First-principles data

CoTaNb$_{2}$O$_{5}$ (Amm2, no. 38)
functional: r2SCAN+U
remark: the magnetic order is undecided
maximum local magnetic moment: 2.41 μB
magnetisation μ$_{0M}$: 0.25 T
absolute spin polarisation at the Fermi level: 22 %
energy of the lowest non-ferromagnetic order relative to the ferromagnetic state: 4 meV per magnetic atom

ScHf$_{2}$ZrN$_{4}$(111) surface (P4/mmm, no. 123)
functional: r2SCAN
work function φ: 2.26 eV